First-principles data

DFT-r2SCAN gives Cd migration by the vacancy mechanism in NiSi (Pnma) (on Si's site, paired with a vacancy of Si, axes b < a < c) (remark: this method missed its lab check; an upper bound) an Ea for diffusion at constant cv of 1.44 eV.

optB86b-vdW on r²SCAN geometries predicts that Be migration by the vacancy mechanism in TaN (P-6m2) (on Ta's site, paired with a vacancy of Ta) (remark: the same calculation in r2SCAN missed its lab check; a structure wasn't relaxed in its final electronic state) has an Ea for diffusion at constant cv of 1.63 eV.

optB86b-vdW on r²SCAN geometries gives Ru diffusing by the vacancy mechanism in trinickel silicide (Ni3Si) (Pm-3m) (on the Ni sublattice, in a pair with one Ni vacancy) (remark: the same calculation in r2SCAN missed its lab check; an upper bound) an Ea for diffusion at constant cv of 1.00 eV.

PBEsol on r²SCAN geometries predicts that Fe migration by the vacancy mechanism in HfN (Fm-3m) (on Hf's site, paired with a vacancy of Hf) (remark: the same calculation in r2SCAN missed its lab check) has an Ea for diffusion at constant cv of 3.12 eV.